LDA+U gives CuScCaSrO6 [F-43m] (remark: doubtful: the cell and its end members may not have kept one structure) an enthalpy of mixing ΔH_mix from the Fm-3m end members Sr2ScCuO6 and Ca2ScCuO6 of 3.345 meV/atom.